Computed values

Formula & System & Theory & Remark & Result \\
\hline
amorphous In-Ga oxide (In:Ga = 1:5) & O atom (bonded to 3 Ga at 1.82 to 2.02 Å), defect-free, quenched sample 4 & LAK on r2SCAN geometries & such values missed their lab check; a learned potential made the glass & ¹⁷O NMR quadrupolar coupling parameter C_Q 3.98 MHz \\
a-In-Zn-O (cation ratio In:Zn = 1:5) & O atom (bonded to 4 Zn; 3.95 Å from the defect) at interstitial H (charge +1; as a hydroxyl; nearest metals Zn at 2.3 Å, Zn at 2.4 Å, Zn at 2.6 Å, Zn at 2.7 Å and Zn at 2.8 Å) & r2SCAN meta-GGA & such values missed their lab check; a learned potential made the glass; includes a lasting rearrangement of the glass & ¹⁷O NMR quadrupolar coupling parameter C_Q -2.00 MHz; electric-field-gradient (EFG) asymmetry η 0.81 \\
Ga$_2$O$_3$ with an amorphous structure & O atom (bonded to 3 Ga; 2.03 Å from the defect) at an O vacancy (charge 0; the missing O was bonded to 3 Ga; nearest metals Ga at 1.4 Å, Ga at 1.7 Å, Ga at 2.3 Å, Ga at 3.3 Å and Ga at 3.4 Å) & HSE06 on r2SCAN geometries & such values missed their lab check; a learned potential made the glass; includes a lasting rearrangement of the glass & ¹⁷O NMR quadrupolar coupling parameter C_Q 4.88 MHz \\
amorphous In-Ga-Zn oxide (In:Ga:Zn = 1:1:2) & O atom (bonded to 2 In and 2 Zn; 2.88 Å from the defect) at an O vacancy holding one H (charge +1; as H on metal; the missing O was bonded to 1 Ga and 3 Zn; nearest metals Zn at 1.8 Å, Zn at 1.8 Å, Zn at 2.2 Å, Ga at 2.7 Å and Zn at 3.3 Å) & LAK on r2SCAN geometries & such values missed their lab check; a learned potential made the glass & ¹⁷O NMR quadrupolar coupling parameter C_Q 1.48 MHz \\
amorphous In-Ga-Zn-O (In:Ga:Zn = 2:3:1) & O atom (bonded to 2 In and 1 Ga; 2.99 Å from the defect) at an O vacancy holding one H (charge +1; as H on metal; the missing O was bonded to 2 In and 1 Ga; nearest metals Ga at 1.9 Å, In at 1.9 Å, In at 2.5 Å, Ga at 2.9 Å and Zn at 3.0 Å) & r2SCAN meta-GGA & such values missed their lab check; a learned potential made the glass & ¹⁷O NMR quadrupolar coupling parameter C_Q 4.20 MHz; electric-field-gradient (EFG) asymmetry η 0.54 \\
amorphous In-Ga-Zn-O (In:Ga:Zn = 2:1:2) & O atom (bonded to 2 In and 1 Zn; 3.06 Å from the defect) at interstitial H (charge +1; as a hydroxyl; nearest metals Zn at 2.4 Å, In at 2.7 Å, In at 2.7 Å, In at 2.8 Å and Zn at 2.9 Å) & LAK on r2SCAN geometries & such values missed their lab check; a learned potential made the glass & ¹⁷O NMR quadrupolar coupling parameter C_Q 3.24 MHz \\
amorphous Ga-Zn oxide (Ga:Zn = 2:1) & O atom (bonded to 2 Ga and 1 Zn; 2.77 Å from the defect) at interstitial H (charge -1; as a hydroxyl; nearest metals Zn at 2.2 Å, Zn at 2.5 Å, Ga at 2.5 Å, Ga at 2.7 Å and Ga at 2.7 Å) & LAK on r2SCAN geometries & such values missed their lab check; a learned potential made the glass; the structure isn't a minimum in HSE06; metals trap two of the electrons; includes a lasting rearrangement of the glass & ¹⁷O NMR quadrupolar coupling parameter C_Q -3.85 MHz \\
amorphous In-Ga-Zn-O (In:Ga:Zn = 3:1:1) & O atom (bonded to 1 In, 1 Ga and 2 Zn at 1.88 to 2.22 Å), defect-free, melt-quenched sample 6 & LAK on r2SCAN geometries & such values missed their lab check; a learned potential made the glass & ¹⁷O NMR quadrupolar coupling parameter C_Q 2.76 MHz \\